First-principles data

crystal, symmetry, method, result
CaAgUCl6, P-3, r²SCAN+rVV10, net magnetic moment 0.33 μB/atom
La2InAlO6, No. 148, hybrid DFT (HSE06), calculated band gap 5.89 eV